Simulation summary

When the dissociation of adsorbed (CH3)2NNH2 into adsorbed N(CH3)2 and adsorbed NH2 on Rh(111) bearing 1.9 acetylacetonate ligands per nm² (1.57 nm² cell, acac: acetylacetonate) is calculated with harmonic transition-state theory on r2SCAN+rVV10//rev-vdW-DF2 (remark: the same calculation in rev-vdW-DF2 missed its lab check on clean surfaces' barriers; any barrier to entering the layer is left out; the slab's lower magnetic state isn't used; may be too fast, as any rise to the separated fragments isn't counted), the log10 of the reactive uptake coefficient at 300 °C, excluding site blocking by the layer is 0.0.
We ran harmonic transition-state theory on RPBE//rev-vdW-DF2 on I abstraction from adsorbed SiI<sub>3</sub>OC(CH<sub>3</sub>)(CHC(CH<sub>3</sub>)(O)) to give adsorbed SiI<sub>2</sub>OC(CH<sub>3</sub>)(CHC(CH<sub>3</sub>)(O)) and adsorbed I on the Ni/Si-terminated NiSi(010) surface (axes b < a < c) (remark: the barrier may be too low, as DFT didn't follow the whole path; it probably has a faster way to split; may include a sideways shift of the top layer, which this method favours) and found that its log10 of the reactive sticking probability at 300 °C is -7.8.
We ran harmonic transition-state theory on RPBE//rev-vdW-DF2 on the reaction MoO2(acac)2* → MoO2(CH3C(O)CC(CH3)O)(acac)* + H* on Mo(110) precovered with 4.6 H per nm² (1.75 nm² cell, acac: acetylacetonate) (remark: may be too fast, as any rise to the separated fragments isn't counted) and found that its log10 of the reactive uptake coefficient at 300 °C, excluding site blocking by the layer is 0.0.
We ran harmonic transition-state theory on optB88-vdW//rev-vdW-DF2 on Ir(hfac)(CO)<sub>2</sub>(ads) → Ir(hfac)(CO)(ads) + CO(ads) on Ir(211) bearing 4.4 Al atoms per square nanometre (1.82 nm² cell, hfac: hexafluoroacetylacetonate) (remark: the same calculation in rev-vdW-DF2 missed its lab check on clean surfaces' barriers; may be too fast, as any rise to the separated fragments isn't counted) and found that its log10 of the reactive sticking probability at 300 °C is 0.0.
When the reaction Al(CH3)3* → Al(CH3)2* + CH3* on Al-terminated γ-TiAl(110) precovered with 8.8 CH3 per nm² (1.37 nm² of surface per periodic cell) is calculated with harmonic transition-state theory on rev-vdW-DF2 (remark: this method missed its lab check on clean surfaces' barriers; the layer has a lower arrangement that the search missed; the saddle has no imaginary mode on a rigid slab; the surface itself rearranges; the layer rearranges into a higher form than its reference, and a lower one may exist; the search may have missed a lower arrangement of the layer; may include a further rebuilding of the surface; the layer is metastable; may be too fast, as any rise to the separated fragments isn't counted), the log10 of the reactive uptake coefficient at 300 °C, excluding site blocking by the layer is -21.3.
We ran harmonic transition-state theory on rev-vdW-DF2 on the reaction Cu(dmap)2* → Cu(dmap)* + dmap* on Al-terminated θ-CuAl2(001) precovered with 10.9 O per nm² (1.83 nm² cell, dmap: 1-dimethylamino-2-propoxide) (remark: this method missed its lab check on clean surfaces' barriers; the layer has a lower arrangement that the search missed; the surface itself rearranges; the layer rearranges into a higher form than its reference, and a lower one may exist) and found that its log10 of the reactive uptake coefficient at 300 °C, excluding site blocking by the layer is 0.0.
When the reaction CO* → C* + O* on Si-terminated tetragonal WSi2(112) precovered with 9.6 CO per nm² (1.24 nm² cell) is calculated with harmonic transition-state theory on RPBE//rev-vdW-DF2 (remark: the layer has a lower arrangement that the search missed; the surface itself rearranges; the search may have missed a lower arrangement of the layer; may include a further rebuilding of the surface; the layer is metastable), the log10 of the reactive uptake coefficient at 300 °C, excluding site blocking by the layer is -20.0.
We ran harmonic transition-state theory on r2SCAN+rVV10//rev-vdW-DF2 on the elementary step NiCl<sub>2</sub>* → NiCl* + Cl* on the Cl-precovered (8.7 per nm²) Si-terminated NiSi<sub>2</sub>(111) surface (1.15 nm² of surface per periodic cell) (remark: the same calculation in rev-vdW-DF2 missed its lab check on clean surfaces' barriers; the saddle has no imaginary mode on a rigid slab; the surface itself rearranges; any barrier to entering the layer is left out) and found that its log10 of the reactive uptake coefficient at 300 °C, excluding site blocking by the layer is -7.6.
We ran harmonic transition-state theory on r2SCAN+rVV10//rev-vdW-DF2 on MoO<sub>2</sub>Cl<sub>2</sub>(ads) → MoO<sub>2</sub>Cl(ads) + Cl(ads) on Si-terminated tetragonal MoSi<sub>2</sub>(112), CH<sub>3</sub>-precovered at 6.5 nm⁻² (1.24 nm² of surface per periodic cell) (remark: the same calculation in rev-vdW-DF2 missed its lab check on clean surfaces' barriers; the layer has a lower arrangement that the search missed; the surface itself rearranges; the layer rearranges into a higher form than its reference, and a lower one may exist; may include a further rebuilding of the surface; may be too fast, as any rise to the separated fragments isn't counted) and found that its log10 of the reactive uptake coefficient at 300 °C, excluding site blocking by the layer is 0.0.
We ran harmonic transition-state theory on r2SCAN+rVV10//rev-vdW-DF2 on the decomposition of surface-bound HCOOH to surface-bound HCOO and H on Ru(0001) with 9.8 coadsorbed O atoms per nm² (1.02 nm² of surface per periodic cell) (remark: the same calculation in rev-vdW-DF2 missed its lab check on clean surfaces' barriers; any barrier to entering the layer is left out) and found that its log10 of the reactive uptake coefficient at 300 °C, excluding site blocking by the layer is -0.4.
We ran harmonic transition-state theory on r2SCAN+rVV10//rev-vdW-DF2 on the reaction Ni(CH2CHCH2)(Cp)* → Ni(Cp)* + CH2CHCH2* on Ni-terminated δ-Ni2Si(100) (axes b < a < c) precovered with 7.6 H per nm² (1.05 nm² of surface per periodic cell) (remark: the same calculation in rev-vdW-DF2 missed its lab check on clean surfaces' barriers; the layer rearranges into a higher form than its reference, and a lower one may exist; close to its periodic image, so may depend on the cell's size; a lower path may have been missed; only an estimate, as no saddle converged; may be too fast, as any rise to the separated fragments isn't counted) and found that its log10 of the reactive uptake coefficient at 300 °C, excluding site blocking by the layer is 0.0.
We ran harmonic transition-state theory on r2SCAN+rVV10//rev-vdW-DF2 on the decomposition of SiH<sub>3</sub>CH<sub>3</sub>* into SiH<sub>2</sub>CH<sub>3</sub>* and H* over Si-terminated C54 TiSi<sub>2</sub>(111) with C<sub>6</sub>H<sub>6</sub> preadsorbed at 1.7 × 10¹⁴ cm⁻² (1.82 nm² of surface per periodic cell) (remark: the same calculation in rev-vdW-DF2 missed its lab check on clean surfaces' barriers; any barrier to entering the layer is left out) and found that its log10 of the reactive uptake coefficient at 300 °C, excluding site blocking by the layer is -0.5.
We ran harmonic transition-state theory on optB88-vdW//rev-vdW-DF2 on the elementary step Nb(CH<sub>3</sub>)<sub>3</sub>Cl<sub>2</sub>* → Nb(CH<sub>3</sub>)<sub>3</sub>Cl* + Cl* on the Cl-precovered (7.8 per nm²) Si-terminated NbSi<sub>2</sub>(10-12) surface (1.53 nm² of surface per periodic cell) (remark: the same calculation in rev-vdW-DF2 missed its lab check on clean surfaces' barriers; the layer has a lower arrangement that the search missed; the surface itself rearranges; the layer rearranges into a higher form than its reference, and a lower one may exist; may be too fast, as any rise to the separated fragments isn't counted) and found that its log10 of the reactive uptake coefficient at 300 °C, excluding site blocking by the layer is -34.1.
We ran harmonic transition-state theory on rev-vdW-DF2 on SiHCl<sub>3</sub>* → SiCl<sub>3</sub>* + H* on Si-terminated RhSi(011) (MnP type, b < a < c) with 10.1 F nm⁻² preadsorbed (1.58 nm² of surface per periodic cell) (remark: this method missed its lab check on clean surfaces' barriers; the layer has a lower arrangement that the search missed; the surface itself rearranges; counts from the reactant's rearranged layer; the top may be too high, as its layer is in a higher form than the reactant's; may include a further rebuilding of the surface; any barrier to entering the layer is left out; may be too fast, as any rise to the separated fragments isn't counted) and found that its log10 of the reactive uptake coefficient at 300 °C, excluding site blocking by the layer is -6.7.
We ran harmonic transition-state theory on RPBE//rev-vdW-DF2 on the dissociation of adsorbed AlH(CH<sub>3</sub>)<sub>2</sub> into adsorbed Al(CH<sub>3</sub>)<sub>2</sub> and H on CH<sub>3</sub>-precovered Al/Ni-terminated NiAl(110) (7.5 CH<sub>3</sub>/nm²) (0.94 nm² of surface per periodic cell) (remark: the layer has a lower arrangement that the search missed; counts from the reactant's rearranged layer; the top may be too high, as its layer is in a higher form than the reactant's) and found that its log10 of the reactive uptake coefficient at 300 °C, excluding site blocking by the layer is -12.2.
When the reaction Ru(dmbd)(CO)3* → Ru(dmbd)(CO)2* + CO* on Al-terminated RuAl(100) precovered with 1.9 CH3CH(CH2)CH3 per nm² (1.61 nm² cell, dmbd: 2,3-dimethylbutadiene) is calculated with harmonic transition-state theory on RPBE//rev-vdW-DF2 (remark: the saddle has no imaginary mode on a rigid slab; any barrier to entering the layer is left out; may be too fast, as any rise to the separated fragments isn't counted), the log10 of the reactive uptake coefficient at 300 °C, excluding site blocking by the layer is -17.3.